## orthorhombic Sr$_{2}$Cu$_{3}$AgTe$_{4}$ in C222, no. 21
GGA-PBEsol results
remark: doubtful: the cell and its end members may not have kept one structure
ΔE$_{mix}$ vs. I4/mmm SrAg$_{2}$Te$_{2}$ and I4/mmm SrCu$_{2}$Te$_{2}$: 16.61 meV atom⁻¹